Computed values

compound; space group; case; theory; solution energy of K [eV]; enthalpy of solution of K at saturation [eV]; K solute misfit volume ΔV [Å3]
orthorhombic TaNb₂W₂; Cmcm, orthorhombic; single potassium impurity atom; r²SCAN; 6.41; 6.41; 7.8